Computed values

r²SCAN predicts that EuAuAs [P63/mmc] has a N(E) within ~0.2 eV of EF of 0.399 states/eV per atom, a spin polarization near EF of 94.62 % and a highest spin moment of any atom of 6.915 μB.

r2SCAN+SOC predicts that BaSr4Ca [P4/mmm] has a N(E) within ~0.2 eV of EF of 1.249 states/eV per atom.

r²SCAN gives a (11-20)-oriented surface of CoNiCu2 [P-6m2] (3.7 Å thick film) a N(E) within ~0.2 eV of EF of 0.613 states/eV per atom, a spin polarization near EF of -50.91 % and a highest spin moment of any atom of 2.117 μB.

r²SCAN gives a (001) thin film of Ir2In5 (ca. 11 Å thick, outermost indium exchanged for zinc) a N(E) within ~0.2 eV of EF of 0.317 states/eV per atom.

GGA-PBEsol predicts that the (11-20) surface of Sc2Zr3Zn2 [R3m] (9.5 Å film) (remark: doubtful: the average over energy may be far from the value at the Fermi level itself, and can even change the other way) has a N(E) within ~0.2 eV of EF of 1.130 states/eV per atom.

HLE17 predicts that a (100)-oriented surface of TiAgAl2 [I-4m2] (3.9 Å thick film) has a N(E) within ~0.2 eV of EF of 1.467 states/eV per atom.

GGA-PBEsol predicts that a (10-11) film of YSi2 (about 8 Å thick, with Ge for the outermost Si) (remark: doubtful) has a N(E) within ~0.2 eV of EF of 0.374 states/eV per atom.

HSE gives HfZr2Cr2N5 [C2/m] a N(E) within ~0.2 eV of EF of 0.208 states/eV per atom, a spin polarization near EF of -0.14 % and a highest spin moment of any atom of 2.779 μB.

WC predicts that a (110)-oriented surface of Ta8Ag [I4/mmm] (13.6 Å thick film) has a N(E) within ~0.2 eV of EF of 1.088 states/eV per atom.

GGA-PBEsol predicts that SrMgCu2Ga2 [P-3m1] has a N(E) within ~0.2 eV of EF of 0.387 states/eV per atom.

LDA gives a nanosheet of ZrVSe4 [P2/m] (thickness 1 layer) a N(E) within ~0.2 eV of EF of 0.620 states/eV per atom, a spin polarization near EF of 75.80 % and a highest spin moment of any atom of 1.085 μB.

rev-vdW-DF2 predicts that sudovikovite (platinum diselenide) has a N(E) within ~0.2 eV of EF of 0.278 states/eV per atom and a Fermi-surface average of vF of 4.367 10⁵ m/s.

r2SCAN+rVV10 gives the (100) surface of LaPdCuSn2 [P4/nmm] (6.7 Å film) a N(E) within ~0.2 eV of EF of 0.741 states/eV per atom.

HSE gives a (001) thin film of La3Ag2Al4 (slab thickness of about 8 Å, indexed in the ordered cell, Al atoms nearest the surface replaced with In) a N(E) within ~0.2 eV of EF of 0.410 states/eV per atom.

v2-sregTM predicts that a (100)-oriented surface of CaAg2Sn [Pmmn] (12.2 Å thick film) has a N(E) within ~0.2 eV of EF of 0.308 states/eV per atom.

PBEsol+SOC predicts that a (110) thin film of GdCu2In (slab thickness of about 9 Å) has a N(E) within ~0.2 eV of EF of 0.870 states/eV per atom, a highest spin moment of any atom of 6.779 μB and a magnitude of the largest atomic orbital magnetic moment of 0.164 μB.

LDA predicts that a (110)-oriented surface of TiTaWRu [P4mm] (17.7 Å thick film) has a N(E) within ~0.2 eV of EF of 0.807 states/eV per atom.

GGA-PBEsol predicts that a (100)-oriented surface of Ir5Rh4 [I4/mmm] (16.1 Å thick film) has a N(E) within ~0.2 eV of EF of 1.180 states/eV per atom.

r2SCAN+SOC gives a (101)-oriented surface of Ti3Mo2Zn [P4/mmm] (9.0 Å thick film) (remark: doubtful: the average over energy may be far from the value at the Fermi level itself, and can even change the other way) a N(E) within ~0.2 eV of EF of 1.038 states/eV per atom.

r²SCAN gives the (11-20) surface of BaCu2In [R-3m] (4.5 Å film) a N(E) within ~0.2 eV of EF of 0.873 states/eV per atom.

HSE gives the (100) surface of Ag4Al3 [Immm] (6.1 Å film) (remark: doubtful) a N(E) within ~0.2 eV of EF of 0.330 states/eV per atom.

GGA-PBEsol predicts that a (001)-oriented surface of VMoRu [P4/nmm] (9.2 Å thick film) has a N(E) within ~0.2 eV of EF of 0.792 states/eV per atom.

r²SCAN gives CdSb2 [P-3m1] a N(E) within ~0.2 eV of EF of 0.407 states/eV per atom.

PBEsol+SOC gives a (001) thin film of MgTaGe (slab thickness of about 14 Å, indexed in the ordered cell, Mg atoms nearest the surface replaced with Al) a N(E) within ~0.2 eV of EF of 0.472 states/eV per atom.

LDA gives a (100)-oriented surface of LaAgCuGe2 [I-4m2] (4.3 Å thick film) a N(E) within ~0.2 eV of EF of 0.509 states/eV per atom.

GGA-PBEsol gives a (100)-oriented surface of PtPd8Zn2 [C2/m] (13.4 Å thick film) a N(E) within ~0.2 eV of EF of 1.170 states/eV per atom.

BEEF-vdW gives Sm2BiO2 [I4/mmm] a N(E) within ~0.2 eV of EF of 2.491 states/eV per atom, a spin polarization near EF of 94.53 % and a highest spin moment of any atom of 5.170 μB.

r²SCAN predicts that a (001)-oriented surface of VNiGe [P2_1/m] (6.7 Å thick film) has a N(E) within ~0.2 eV of EF of 0.629 states/eV per atom.

PBEsol+SOC predicts that a (100)-oriented surface of UMn4P2 [P4_2/mnm] (3.5 Å thick film) (remark: doubtful) has a N(E) within ~0.2 eV of EF of 1.506 states/eV per atom, a highest spin moment of any atom of 2.939 μB and a magnitude of the largest atomic orbital magnetic moment of 1.413 μB.

r²SCAN gives Hf2NbWC4 [C2/m] a N(E) within ~0.2 eV of EF of 0.314 states/eV per atom.

LDA gives a (11-20)-oriented surface of SrAs [P-6m2] (14.4 Å thick film) (remark: doubtful) a N(E) within ~0.2 eV of EF of 0.258 states/eV per atom.

r²SCAN gives a (11-20)-oriented surface of LaHg2 [P6/mmm] (12.5 Å thick film) a N(E) within ~0.2 eV of EF of 0.847 states/eV per atom.